- TiCoSi in P$\bar{6}$2m, substitutional Au on the Si site (next to 6 Co and 3 Ti), 1/9 substitution: r2SCAN density of states within about 0.4 eV of the Fermi energy 0.664 states/eV per atom
- ZrTiMoCu in F$\bar{4}$3m: HSE06 density of states within about 0.4 eV of the Fermi energy 0.610 states/eV per atom
- ZrCuAl in P$\bar{6}$m2, (11$\bar{2}$0) facet, 4.2 Å slab: PBEsol density of states within about 0.4 eV of the Fermi energy 1.106 states/eV per atom
- Pt$_{2}$In$_{3}$ in P$\bar{3}$m1, substitutional Fe on the In site (6-fold site), 1/18 substitution: HSE06 density of states within about 0.4 eV of the Fermi energy 0.224 states/eV per atom, spin polarization around the Fermi energy -11.72 %, total magnetic moment per cell 3.726 μ_B, highest spin magnetic moment among all atomic sites 3.569 μ_B
- Zr$_{4}$GeSi in P4/mcc: HSE06 density of states within about 0.4 eV of the Fermi energy 0.362 states/eV per atom
- La2Cu3GaGe4 in P-4m2, neutral Cu-on-Ge antisite (site 1 of 3), 30-atom cell: BEEF-vdW density of states within about 0.4 eV of the Fermi energy 0.319 states/eV per atom
- RuPb$_{8}$ in P$\bar{6}$2m: r2SCAN density of states within about 0.4 eV of the Fermi energy 0.519 states/eV per atom, arithmetic mean of the Voigt and Reuss shear moduli 8.99 GPa, VRH Young's modulus 25.28 GPa, elastic stiffness c11 51.52 GPa, elastic stiffness c12 38.12 GPa, elastic stiffness c13 41.15 GPa
- V2Mo2Ge3Si5 in Amm2, Zr substituting for V (next to 3 Ge and 7 Si), 1 in 6: MS-B86bl density of states within about 0.4 eV of the Fermi energy 0.341 states/eV per atom
- Mg$_{2}$RuCoSb$_{2}$ in C2/c, neutral Ru antisite on the Sb site, 24 atoms/cell: PBEsol density of states within about 0.4 eV of the Fermi energy 0.659 states/eV per atom, spin polarization around the Fermi energy -1.73 %, total magnetic moment per cell 3.15 μ_B, highest spin magnetic moment among all atomic sites 0.822 μ_B
- Hf$_{2}$ZrN in Cmmm, substitutional O on the N site, 1/9 substitution: r2SCAN density of states within about 0.4 eV of the Fermi energy 0.473 states/eV per atom
- MoCuAl$_{4}$ in P4/mmm, substitutional Fe on the Cu site, 1/4 substitution: HISS (remark: doubtful: it relaxed to a cell whose proportions differ from the given one's by over 8%) density of states within about 0.4 eV of the Fermi energy 0.325 states/eV per atom, spin polarization around the Fermi energy -13.55 %, total magnetic moment per cell 7.266 μ_B, highest spin magnetic moment among all atomic sites 2.935 μ_B
- VNbO$_{4}$ in I$\bar{4}$m2, substitutional Sn on the Nb site, with 20% tin: optB88-vdW density of states within about 0.4 eV of the Fermi energy 0.474 states/eV per atom, spin polarization around the Fermi energy 91.47 %, total magnetic moment per cell 8.99 μ_B, highest spin magnetic moment among all atomic sites 1.732 μ_B